First-principles data

When orthorhombic SrRuO3(0 0 1) (11.2 Å slab) is calculated with PBE, the mean distance to the nearest neighbour is 2.064 Å, the distance between the film's outermost nuclei is 10.48 Å and the shortest distance between two atoms is 1.842 Å. We ran PBEsol on orthorhombic Pb3ZrTi2O9 (Cmm2, no. 35) and found that its lattice constant a is 5.583 Å, its lattice constant b is 16.75 Å and its lattice constant c is 4.248 Å. We ran mBJ on antimony on the germanium site (site 2 of 2) in monoclinic ordered Ge0.75Si0.25O2 (C2, no. 5) (on 1 of 6 sublattice sites) and found that its net spin moment of the cell is 1 μB and its largest spin moment on one atom is 0.260 μB. When monoclinic CsRb3Ga4S8 (C2, no. 5) is calculated with PET-OMat-S (machine-learned potential), the formation energy is -1.04 eV per atom. We ran LDA on a neutral tellurium vacancy defect (3-fold site) in rhombohedral GeBi2Te4 (R-3m, no. 166) (28-atom cell, μi = μi(pure element)) (remark: doubtful: it includes the strain energy of another functional's geometry) and found that its formation energy is 1.70 eV. We ran r2SCAN on the (11-20) surface of AuCoAs2 (P-3m1) (3.8 Å film) and found that its density of states within about 0.2 eV of the Fermi level is 0.499 states/eV per atom. When the (010) surface of CaSn (Cmcm) (5.7 Å film) is calculated with LDA, the work function is 2.74 eV. When tetragonal Sr2Pb3(1 0 0) (P4/mbm, no. 127) (12.6 Å slab) is calculated with PBE, the density of states within about 0.2 eV of the Fermi level is 0.587 states/eV per atom. We ran rSCAN on rhombohedral ordered Sc0.5Al0.5N(11-20) (R3m, no. 160) (6.6 Å slab) and found that its ionization potential is 4.50 eV. We ran PBEsol on the (10-10) surface of WMoGe2 (P-3m1) (8.2 Å film) and found that its density of states within about 0.2 eV of the Fermi level is 0.719 states/eV per atom. We ran rev-vdW-DF2 on a sheet of alpha-PtO2 (P-3m1) (2 layers) and found that its ionization potential is 7.20 eV. We ran PBE on the (001) surface of PdSb2 (Pa-3) (12.9 Å film) and found that its density of states within about 0.2 eV of the Fermi level is 0.313 states/eV per atom. Measurements on CdTe (F-43m) find an ionisation energy of 5.7 eV. When wurtzite CdTe(10-10) (P6_3mc, no. 186) (11.8 Å slab) is calculated with PBE, the ionization potential is 5.17 eV. When a neutral W vacancy (site 1 of 2) in WN (P63/mmc) (32-atom cell) is calculated with PBEsol, the density of states within about 0.4 eV of the Fermi level is 0.332 states/eV per atom. When monoclinic LaY2LuO6 (Cm, no. 8) is calculated with MACE-MPA-0 (machine-learned potential), the formation energy is -3.64 eV per atom. We ran HSE06 on an isolated sheet of MoSSe and found that its theoretical widest gap near the Fermi level is 2.193 eV and its theoretical gap between filled and empty levels is 2.193 eV.